Li2LuYFe2H12 in I-42d by PBEsol → bulk modulus B 81 GPa
tetragonal Mg<sub>4</sub>Hg<sub>2</sub>CdGa in I4/mcm, No. 140 by r²SCAN → computed band gap 0.0 eV
Ni9O14 in R3 by r²SCAN+U → ΔE<sub>f</sub> -0.9 eV atom⁻¹
orthorhombic BaRu<sub>2</sub>Si<sub>2</sub> in Fddd, No. 70 by r²SCAN, with independent particles → imaginary refractive index k of the film at 193 nm 1.57, film refractive index at 193 nm 1.81, film thickness required to reach an optical density of 3 at 193 nm 68 nm
Lu2Sc4SiS5 in C2/m by r²SCAN → bulk modulus B 96 GPa
monoclinic LaNiGa<sub>2</sub> in C2/m, No. 12 by isotropic Eliashberg theory in r²SCAN → T<sub>c</sub> (iso. Eliashberg, r2SCAN) 4.7 K
tetragonal Be<sub>2</sub>GeSiN<sub>4</sub> in I-4, No. 82, temperature: 300 by Boltzmann equation in PET-MAD, on a structure that the potential relaxed and DFT didn't → average lattice thermal conductivity at 300 K from the Boltzmann transport equation with a machine-learned potential 85.89 W/(m·K), MLIP-BTE lattice thermal conductivity κ<sub>L</sub> in the best-conducting direction at 300 K 89.16 W/(m·K), smallest eigenvalue of κ<sub>lat</sub> (ML potential, phonon BTE, T = 300 K) 84.25 W/(m·K), ratio of κ<sub>L</sub> along the most conductive direction to that along the least conductive at 300 K (Boltzmann transport, ML interatomic potential) 1.06, average isotopically pure lattice thermal conductivity at 300 K (BTE, machine-learning potential) 99.17 W/(m·K), mean relative phonon linewidth at 300 K (BTE, machine-learning potential) 0.22 %
hexagonal Ni<sub>5</sub>Si<sub>3</sub> in P6<sub>3</sub>/mcm, No. 193 by isotropic Eliashberg theory in r²SCAN → isotropic Eliashberg T<sub>c</sub> (r2SCAN, SOC-corrected where applicable) 0.0 K